{"formula": "bare TiN(100)", "case": "bis(ethylcyclopentadienyl)ruthenium adsorbed on a full inhibitor layer of bis(dimethylamino)dimethylsilane (bound by SiMe2(NMe2)2 → SiC4H12N* + C2H6N*; 1.1 per nm²), less one molecule per cell,, 1.78 nm² cell, gas at 10 Pa", "xc": "transition-state theory on rev-vdW-DF2//r2SCAN+rVV10", "remark": "not checked against measurements; with estimated vibrations", "base-10 logarithm of the equilibrium fractional coverage of the intact adsorbate at 250 °C, without reactions": -6.1}
{"formula": "monoclinic HfO₂", "case": "Ti atom occupying a Hf lattice site, neutral", "xc": "r2SCAN meta-GGA", "interatomic distance r(Ti–O) to the 4th closest O atom [Å]": 2.10, "bond-stretching force constant k between Ti and its 4th closest O atom [eV/Å²]": 0.2, "interatomic distance r(Ti–O) to the 5th closest O atom [Å]": 2.12, "bond-stretching force constant k between Ti and its 5th closest O atom [eV/Å²]": 0.4, "interatomic distance r(Ti–O) to the 6th closest O atom [Å]": 2.27, "bond-stretching force constant k between Ti and its 6th closest O atom [eV/Å²]": -2.0}
{"formula": "Cu at a Co site of the [001] Σ5 (310) symmetric tilt grain boundary in C1 (CaF2-type) CoSi₂", "case": "one solute atom per 0.89 nm²", "xc": "DFT (PBEsol)", "remark": "not checked against measurements; the fracture surfaces are metastable", "solute-induced change in the work of separation per solute atom in the Rice-Wang model, solute staying where cleavage leaves it (negative = embrittling) [eV]": -0.51}
{"formula": "SiO₂ on fully strained Si₀.₇₅Ge₀.₂₅(110) (a_∥ = a_Si)", "case": "Si dangling bond (backed by three Si, a centre of the Pb family) with added F near the interface, 1.0 Å into the Si0.75Ge0.25 from interface 1", "xc": "r2SCAN meta-GGA", "remark": "one site in one model; the site was built around H, so may be tight; a lower structure may be missing; not checked against measurements", "binding energy (positive if bound) relative to interstitial F 9.5 Å into the Si0.75Ge0.25 (Fermi level at the VBM of Si0.75Ge0.25) [eV]": 2.84, "binding energy (positive if bound) relative to interstitial F 9.5 Å into the Si0.75Ge0.25 (Fermi level at mid-gap of Si0.75Ge0.25) [eV]": 3.11, "binding energy (positive if bound) relative to interstitial F 9.5 Å into the Si0.75Ge0.25 (Fermi level at the CBM of Si0.75Ge0.25) [eV]": 2.77}